Computed values

compound & space group & system & method & remark & electron capture barrier E_b (classical, CCD, initial charge state q = -1) [eV] & Marcus activation energy for electron capture by the defect in charge state -1 [eV] \\
\hline
alpha-quartz silica & P3_221, trigonal & pair made of H in an interstitial position and a P-on-Si substitution (H_i–P_Si), net magnetization 1 μB (q = -1), 0 μB (q = -2), metastable geometry for q = -1 & DD-r²SCAN & one charge is never the lowest (negative U); the pair isn't bound at some charges; such barriers missed their lab check, and real ones can be far lower & 0.48 & 0.49 \\